Calculated properties

Q: What does rev-vdW-DF2 give for Ru(hfac)2(CO)2 adsorbed on Ru(0001) precovered with 5.0 O per nm² (1.59 nm² cell, hfac: hexafluoroacetylacetonate)?
A: The minimum Ru-Ru bond length between adsorbate and surface is 2.93 Å, the d$_{min}$(C–Ru), adsorbate C to surface Ru is 1.93 Å, the d$_{min}$(O–Ru), adsorbate O to surface Ru is 2.07 Å, the d$_{min}$(F–Ru), adsorbate F to surface Ru is 2.37 Å, the maximum Ru–C bond distance in the adsorbate is 2.12 Å and the maximum C–O bond distance in the adsorbate is 1.40 Å.

Q: What does rev-vdW-DF2 give for Ru(cyclo[CH$_{2}$CHCHCHCHCH]) on RuAl(110) (Ru/Al-terminated) (remark: an adsorbate's ring lies on the surface, and has nearly left its metal)?
A: The minimum Ru-Ru bond length between adsorbate and surface is 2.32 Å, the d$_{min}$(Ru–Al), adsorbate Ru to surface Al is 2.47 Å, the d$_{min}$(C–Ru), adsorbate C to surface Ru is 2.22 Å, the longest C-C bond length in the adsorbate is 1.53 Å and the Ru–C bond length in the adsorbate is 2.05 Å.